Computed values

| crystal | symmetry | method | transverse speed of sound in a polycrystal [km/s] | elastic Debye temperature [K] |
|---|---|---|---|---|
| Cu3Al2NiO6 | C2/m | PET-OMat-S (machine-learned potential) | 3.886 | 588.4 |
| RbMgAsBrCl$_{5}$ | No. 1 | DFT-PBEsol | 1.562 | 167.6 |